1. Na6PoO5 (I4mm): r²SCAN shifted to the HSE06 gap photon energy at which the direct absorption coefficient reaches 1 μm⁻¹ 3.23 eV, calculated energy difference ΔE (absorption onset minus band gap) 0.15 eV, photon energy at which the direct absorption coefficient reaches 10 μm⁻¹ 3.30 eV, linear absorption coefficient (direct transitions, 589 nm) 0.00 per μm, ideal PCE at 0.5 μm absorber thickness (direct transitions only) 2.5 %
2. Ga2CuAsTe2 (I-4m2): r²SCAN+rVV10 shifted to the HSE06 gap calculated energy difference ΔE (absorption onset minus band gap) 0.06 eV, photon energy at which the direct absorption coefficient reaches 10 μm⁻¹ 1.88 eV, linear absorption coefficient (direct transitions, 589 nm) 16 per μm, ideal PCE at 0.5 μm absorber thickness (direct transitions only) 28.2 %
3. BiIrMg (F-43m): r2SCAN meta-GGA modulus of rigidity (G) 31.9 GPa, modulus of elasticity in tension 85.9 GPa, Poisson ratio 0.35, density ρ 10.8 g/cc, bulk modulus B 93.5 GPa, universal anisotropy index A^U 0.01
4. Ta2CoP (P21/m): r2SCAN meta-GGA magnetization M 0.11 μB/atom
5. La5Sb2NSe (P4/mmm): r²SCAN+rVV10 average volume per atom 29.6 A^3/atom
6. AlMo2ScC2 (P63/mmc): r2SCAN meta-GGA first-neighbor distance r(Mo–C) 2.11 angstrom, first-neighbor distance r(Sc–C) 2.28 angstrom, first-neighbor distance r(Mo–Al) 2.77 angstrom
7. Ca2LaAgF8 (I4/mmm): r2SCAN meta-GGA average volume per atom 14.6 A^3/atom
8. Al10Fe2Sc (Cmcm): r2SCAN meta-GGA L* 81, a* (CIELAB colour) 0.00, CIELAB b* 0.00, C*ab 0.00
9. BiBaAtO6 (P312): HSE06 hybrid DFT calculated minimum direct band gap 3.17 eV, calculated band gap with SOC 2.81 eV, calculated lowest direct energy gap with spin–orbit effects 2.81 eV
10. Li2CdGeS4 (Pmn21): r²SCAN shifted to the HSE06 gap index of refraction along a at a wavelength of 589 nm 2.26, nb(589 nm) 2.23, c-axis refractive index at 589 nm 2.25
11. AgGdSrTe3 (Cmcm): r²SCAN+rVV10 first-neighbor distance r(Ag–Te) 2.78 angstrom, first-neighbor distance r(Gd–Te) 3.12 angstrom, first-neighbor distance r(Sr–Te) 3.33 angstrom
12. CuNi4La2Ge3 (P-4m2): r2SCAN meta-GGA lanthanum electric field gradient (Vzz) -4.10 ×10²¹ V/m², asymmetry parameter η of the La EFG tensor 0.05, unsigned quadrupole coupling constant (QCC) of La 20.4 MHz, highest ν_NQR(La) 4.38 MHz, copper electric field gradient (Vzz) 3.86 ×10²¹ V/m², asymmetry parameter η of the Cu EFG tensor 0.00